- tetragonal AlNbO₄ (aluminum niobate) (space group P4̄m2, #115): GW (G0W0 from PBE) calculated direct band gap 3.465 eV
- cubic ZrGe (zirconium monogermanide) (space group Fm3̄m, #225): PET-OMat-S (machine-learned potential) arithmetic mean of the Voigt and Reuss shear moduli 37.86 GPa, Hill-averaged Young's modulus 101.5 GPa, stiffness matrix element C11 254.9 GPa, stiffness matrix element C12 31.45 GPa, stiffness matrix element C44 14.54 GPa
- orthorhombic ordered ZnS₀.₅Se₀.₅ (space group Ima2, #46): Stillinger-Weber (force field) cell volume per atom 21.5 Å³/atom
- HfTiIr2Si4 (space group Pm): DFT (r2SCAN) cell volume per atom 14.7 Å³/atom
- CaMg2Sb2 (space group P-3m1): DFT (r2SCAN) bulk modulus B 44 GPa
- orthorhombic Ag₄Cu₃Al (space group Pmm2, #25): DFT (r2SCAN) DOS near EF (about ±0.2 eV) 0.271 states/eV per atom
- SiC (space group P-6m2): LAK DOS near EF (about ±0.2 eV) 0.256 states/eV per atom, average band velocity magnitude at EF 11.67 10⁵ m/s
- orthorhombic Sr₆VMn₃O₁₄ (space group Amm2, #38): PBE+U lattice parameter a 5.525 Å, unit cell dimension b 5.525 Å, c 20.20 Å
- monoclinic ordered Ta₁.₅Nb₀.₅C (space group P2₁/m, #11): DFT-PBEsol formation energy -0.64 eV atom⁻¹
- cubic MgHgIn₄S₈ (space group F4̄3m, #216), +4.5% (110) biaxial strain: DFT-PBEsol hole effective mass (harmonic mean over directions) 0.886 m₀, energy difference ΔE with respect to the unstrained lattice 32.17 meV per atom, half-trace of the in-plane stress tensor (compression negative) 4.917 GPa
- cubic PdSi (palladium monosilicide) (space group P2₁3, #198): r²SCAN+rVV10 DOS near EF (about ±0.2 eV) 0.294 states/eV per atom
- monoclinic Rb₂AgSbO₄ (space group P2₁/m, #11), in the unit cell of Rb₂AgAsO₄: vdW-DF average electron effective mass 0.40 m₀